formula  system  method  remark  result
low-density amorphous structure of InGaZnO4 at 4.75 grams per cubic centimetre  O atom (bonded to 1 In and 2 Zn; 3.53 Å from the defect) at an O vacancy holding one H (charge -1; as H on metal; the missing O was bonded to 2 In and 1 Ga; nearest metals Ga at 1.9 Å, In at 2.0 Å, In at 3.1 Å, Zn at 3.1 Å and In at 3.8 Å)  LAK on r2SCAN geometries  such values missed their lab check; a learned potential made the glass; it may ionize in a larger cell; metals trap two of the electrons, and in HSE06 such forms are almost never as stable as charge +1  ¹⁷O QCC (C_Q) 4.27 MHz
non-crystalline In–Ga–Zn oxide with [In]:[Ga]:[Zn] = 1:1:2  O atom (neighbours Zn at 1.89 Å (which has 4 O), Zn at 1.98 Å (3 O), Zn at 2.05 Å (4 O), Zn at 2.27 Å (4 O); 2.54 Å from the defect) at an O vacancy holding two H (charge 0; as two H on metals; the missing O was bonded to 1 In and 3 Zn; nearest metals Zn at 1.8 Å, In at 2.1 Å, Zn at 2.1 Å, Zn at 2.6 Å and Zn at 3.5 Å)  HSE06 on r2SCAN geometries  such values missed their lab check; a learned potential made the glass  ¹⁷O QCC (C_Q) 1.85 MHz; ηQ 0.43
amorphous Ga-Zn oxide (Ga:Zn = 1:1)  O atom (bonded to 3 Ga and 1 Zn at 1.81 to 2.32 Å), defect-free, quenched sample 1  DFT-r2SCAN  such values missed their lab check; a learned potential made the glass  ¹⁷O QCC (C_Q) -3.13 MHz; ηQ 0.43